First-principles data

Formula; Space group; Case; Method; ⟨dNN⟩ [Å]; Distance between the top and bottom atomic planes of the slab [Å]; Minimum interatomic distance [Å]
SrCaNCl; R3m; (11-20) facet, 3.7 Å thick film; HSE06; 2.402; 2.240; 2.197
TiWO3; C2/m; (001) facet, 13.3 Å thick film; r2SCAN; 1.987; 11.13; 1.884